First-principles data

r2SCAN gives KSbB₂O₆ [#9] a field gradient Vzz (K) of -1.99 ×10²¹ V/m², a field gradient's asymmetry (K) of 0.28, a quadrupole coupling size (K) of 2.90 MHz, a highest NQR line (K) of 1.47 MHz, a field gradient Vzz (Sb) of -7.14 ×10²¹ V/m² and a field gradient's asymmetry (Sb) of 0.93.

r2SCAN gives Mg6In2Ga [P-62m] a unscreened plasma energy of free electrons of 5.40 eV, a least unscreened plasma energy over polarisations of 3.93 eV, a lowest plasmon of 11.77 eV, a plasmonic quality −ε1/ε2 at 633 nm of 0.61, a sunlight absorbed by an opaque piece of 25 % and a daylight through a 10 nm film of 9 %.

r2SCAN predicts that TiTaMnRu [#99] has a nearest neighbours (Ta–Mn) of 2.62 Å, a nearest neighbours (Ti–Mn) of 2.62 Å and a nearest neighbours (Ti–Ru) of 2.67 Å.

r2SCAN+U gives Ce4NbO10 [R-3m] a mean Bader charge (Ce) of 2.38 e, a mean Bader charge (Nb) of 2.84 e and a mean Bader charge (O) of -1.24 e.

r2SCAN+rVV10 predicts that K₃La₃HfS₈ [#166] has a quadrupole coupling size (La) of 45.9 MHz, a highest NQR line (La) of 9.79 MHz, a field gradient Vzz (Hf) of 2.52 ×10²¹ V/m², a field gradient's asymmetry (Hf) of 0.00, a quadrupole coupling size (Hf) of 205 MHz and a highest NQR line (Hf) of 44.0 MHz.

r2SCAN+U predicts that CsFeMo2O8 [P-3m1] has a distance to the next valence band of its spin of 0.01 eV.

r2SCAN+U+rVV10 shifted to the HSE06 gap predicts that C₂₀H₂₈MnNa₂O₂₆ [#12] has a refractive index at long wavelengths of 1.66, an electronic permittivity of 2.76, a refractive index at 589 nm of 1.70, a birefringence at long wavelengths of 0.314, a birefringence at 589 nm of 0.347 and an onset of direct absorption at 1 per μm of 4.22 eV.

r2SCAN gives Nd₂O₂(CN₂) [#164] a bulk over shear modulus of 5.04, a longitudinal sound speed of 5.21 km/s, a transverse sound speed of 2.06 km/s, a mean sound speed of 2.34 km/s, a Debye temperature of 278 K and a minimum lattice thermal conductivity of 0.83 W/(m K).

r2SCAN predicts that K₄CaNp₃O₁₂ [#229] has an energy above hull of 0.0 meV/atom, a cohesive energy of 5.55 eV/atom, a density of 5.87 g/cm³ and a formation energy with spin-orbit coupling of -2.954 eV/atom.

In the lab, PdS2 (orthorhombic, Pbca) shows a density of 4.71 g/cm³. r2SCAN+rVV10 gives PdS₂ [#12] a shear modulus of 18.7 GPa, a Young's modulus of 49.5 GPa, a Poisson ratio of 0.33, a density of 5.02 g/cm³, a hydrostatic bulk modulus of 34.1 GPa and a universal anisotropy index of 11.

r2SCAN+U predicts that TlFeTeO₆ [#163] has a formation energy of -1.26 eV/atom.

r2SCAN gives KNa₂MgH₅ [#71] an electron mass (along c) of 0.45 m_e, an electron mass (along a) of 0.52 m_e and an electron mass (along b) of 0.85 m_e.

r2SCAN predicts that RbBeInF₆ [#11] has a nearest neighbours (Be–F) of 1.53 Å, a nearest neighbours (In–F) of 2.14 Å and a nearest neighbours (Rb–F) of 2.79 Å.

r2SCAN predicts that ordered CaIn₄.₅Ga₀.₅ [#123] has a states at the Fermi level per eV per atom of its element (Ca 3d) of 0.38, a states at the Fermi level per eV per atom of its element (In 5s) of 0.098, a states at the Fermi level per eV per atom of its element (In 5p) of 0.32, a states at the Fermi level per eV per atom of its element (Ga 4s) of 0.17 and a states at the Fermi level per eV per atom of its element (Ga 4p) of 0.24.

r2SCAN gives Hf₆RhTe₂ [#189] an electrons per atom (filled shells, Te 5p) of 4.1 and a band centre from the Fermi level (filled shells, Te 5p) of -5.55 eV.

r2SCAN+rVV10 predicts that LaZnInSe₃ [#63] has a distance to the next valence band of 0.48 eV.